First-principles data

Formula  Case  Method  Remark  Reactant adsorption energy (negative if bound) [eV]
α-cristobalite SiO2(101) with 4.9 single silanols per nm²  reaction O-SiH2I* + OH → O-SiHI* + H2O (hydrogen abstraction by a radical; following O-H* + SiH2I2 → O-SiH2I* + HI; the grafted Si is bonded to one O of the surface), 1.63 nm² cell  rev-vdW-DF2//r²SCAN+rVV10  not checked against measurements; no other adsorption site was searched  -0.47